DFT (PBEsol) gives Cu3Co4Ni5 [Pmm2, no. 25] a volume per atom of 10.6 Å³ per atom.
hybrid DFT (HSE06) gives Ti4C2AsSe [P-6m2, no. 187] a volume per atom of 13.1 Å³ per atom.
hybrid DFT (HSE06) predicts that Pb5SnSe3S3 [P4/mmm, no. 123] has a volume per atom of 27.6 Å³ per atom.
PET-MAD-S 1.6 (machine-learned potential) gives Cu2GaAlO4 [P-3m1, no. 164] a volume per atom of 10.4 Å³ per atom.